Computed values

Within DFT-r2SCAN, B on N's site next to Be on B's site in h-BN (P63/mmc) (at the measured lattice, charge +3) is found to have a net Bader charge of one boron atom located 1.2 Å from the centre of the defect of 2.16 e, a q_Bader(N) averaged over 2 atoms 1.6 Å from the defect center of -2.33 e, a q_Bader(B) averaged over 2 atoms 2.2 Å from the defect center of 1.52 e, a net Bader charge of one nitrogen atom located 2.6 Å from the centre of the defect of -2.25 e, a Bader charge of one N atom 2.7 Å from the defect center (lower value of the 2 types at that distance) of -2.32 e and a N Bader charge averaged over 2 atoms of the type with the higher signed value among 2 types 2.7 Å from the defect center of -2.21 e.